Computed values

a-HfO2 with a surface OH coverage of 6.7 per nm², reaction O-H* + HfCl4 → O-HfCl3* + HCl at a full inhibitor layer of pinacolborane (bound by HBpin + H* → BC6H12O2* + H2; 3.3 per nm²), less one molecule per cell,, 1.19 nm² cell, gas at 10 Pa by transition-state theory on optB88-vdW//r2SCAN+rVV10 (remark: not checked against measurements; one patch of a glass that a learned potential made; the rate leaves out the wait in a deeper state, so may be far too fast; with estimated vibrations) → Arrhenius activation energy of desorption of the gaseous product (250 °C) 0.26 eV, log10 of the rate constant of desorption of the gaseous product in s⁻¹ (250 °C) 11.7
a-SiO2 with a surface OH coverage of 4.1 per nm², reaction [C7H5O2]* + Ru(tmm)(CO)3 → [C7H5O2]Ru(tmm)(CO)2* + CO (Ru(tmm)(CO)3 = tricarbonyl(trimethylenemethane)ruthenium) at a full inhibitor layer of benzoic acid (bound by PhCOOH + OH* → C7H5O2* + H2O; 3.4 per nm²), less one molecule per cell,, 1.45 nm² cell by r2SCAN+rVV10 (remark: not checked against measurements; an unconfirmed saddle; one patch of a glass that a learned potential made; the slab has a lower form) → transition-state energy (relative to the separated reactants) 0.99 eV, activation barrier (from the adsorbed state) 1.81 eV
bare Cu(111), reaction Ru(tmm)(CO)3 → Ru(tmm)(CO)2* + CO* (Ru(tmm)(CO)3 = tricarbonyl(trimethylenemethane)ruthenium) at a full inhibitor layer of butylamine (bound by BuNH2 → C4H10N* + ½ H2; 6.1 per nm²), 1.48 nm² cell, gas at 10 Pa by transition-state theory on optB88-vdW//r2SCAN+rVV10 (remark: not checked against measurements; a surface atom is drawn up, over an unknown barrier; from a constrained structure, not a true saddle; with estimated vibrations) → log10 of the rate constant of the reaction from the adsorbed state in s⁻¹ (250 °C) -31.4
(2×2) oxygen-covered Ru(0001) surface (¼ ML in threefold hcp sites), reaction Hf(NMe2)4 → C8H23HfN4* + H* (by C-H scission, on the surface's metal atoms; Hf(NMe2)4 = tetrakis(dimethylamido)hafnium) at a full inhibitor layer of (dimethylamino)trimethylsilane (bound by SiMe3(NMe2) → SiC3H9* + C2H6N*; 1.1 per nm²), 1.76 nm² cell, gas at 10 Pa by transition-state theory on optB88-vdW//r2SCAN+rVV10 (remark: not checked against measurements; the inhibitors move aside, over an unknown barrier; with estimated vibrations) → log10 of the rate constant of the reaction from the adsorbed state in s⁻¹ (250 °C) 0.1
bare TiN(100), tricarbonyl(trimethylenemethane)ruthenium adsorbed on a full inhibitor layer of 1,3-dimethylimidazol-2-ylidene (bound by IMe → C5H7N2* + ½ H2; 3.4 per nm²), 1.78 nm² cell by rev-vdW-DF2//r2SCAN+rVV10 (remark: not checked against measurements; its electronic state is in doubt) → molecular adsorption energy (negative if bound) -0.59 eV
clean W(110) surface, reaction SiH3(NSi2H6) → SiH3(NSi2H6)* (between the inhibitors) at a full inhibitor layer of aniline (bound by aniline → C6H6N* + ½ H2; 2.7 per nm²), 1.48 nm² cell by optB88-vdW//r2SCAN+rVV10 (remark: not checked against measurements; the inhibitors move aside, over an unknown barrier) → reaction energy (from the separated reactants to the adsorbed products) -1.80 eV